Simulation summary

## CuSnSb$_2$ [I$\bar{4}$2d], at a pressure of 4.5 GPa
BEEF-vdW results
volume: 28.8 Å³/atom

## BaCuZn$_2$ [Cmcm], (100) plane strained biaxially by +2%
DFT-r2SCAN results
volume: 23.3 Å³/atom

## MgHg4Zn3Te8 [P3m1]
DFT-PBEsol results
volume: 31.9 Å³/atom

## Sc$_2$Ti$_2$Ni$_7$Pd$_5$ [I$\bar{4}$2m], (001) plane strained biaxially by -1.5%
DFT-r2SCAN results
volume: 13.2 Å³/atom